Mg2YAu (Cmcm, No. 63)
functional: r²SCAN
energy of formation: -0.56 eV per atom